Calculated properties

compound	space group	case	theory	remark	result
OH-terminated AlN(0001) with H₂O replacing OH on one in four of the top Al atoms	-	N atom (in C8H26HfN4; bonded to H, 2 C and Hf; donating an H bond to O; one of 2 alike) of reacted Hf(NMe2)4 (turned into C8H26HfN4 (with H2 from the slab, on O)), adsorbed at a surface density of 1.00 × 10¹⁴ per cm²	r2SCAN on r2SCAN+rVV10 geometries	the slab has an unscreened polarization field; the surface is metastable, as it has a lower form; other products may be lower	ground-state Bader charge of N -1.28 e; Bader atomic charge q(N) in the core-hole final state, hole charge counted -1.23 e; adsorbate Bader electron gain in the core-hole state (overstates charge transfer) 0.13; highest minus lowest initial-state N 1s core-level shift (CLS) among like atoms 0.24 eV
TiN(111) with NH adsorbed at 100% of the lattice positions that the next N atoms would occupy	-	surface N atom (bonded to 3 Ti, and to In of the adsorbate; level with the adsorbate-free surface's top heavy atom) beside the adsorbed product of the step N-H* + InMe3 → N-InMe2* + CH4, adsorbed at a surface density of 1.08 × 10¹⁴ per cm²	r2SCAN on r2SCAN+rVV10 geometries	an idealized termination; the product may have lower forms	ground-state Bader charge of N -1.52 e; Bader atomic charge q(N) in the core-hole final state, hole charge counted -1.33 e
wurtzite gallium nitride	P6₃mc, no. 186	(Al_Ga–Ge_Ga) defect complex, charge +1, atom: N with 1 Ge at 1.89 Å, 1 Al at 1.94 Å and 2 Ga at 2.00 Å, 1.9 Å from the defect	r²SCAN	-	ground-state Bader charge of N -1.78 e; change in N Bader charge relative to the perfect crystal -0.17 e